Simulation summary

Ba4Mg4Bi2SbAsH4 (Pm)
functional: HSE06 hybrid DFT
remark: doubtful: it includes the strain energy of another functional's geometry
Ba2Mg2BiSbH2–Ba2Mg2BiAsH2 mixing energy (P21/m endmembers as reference): 2.185 meV atom⁻¹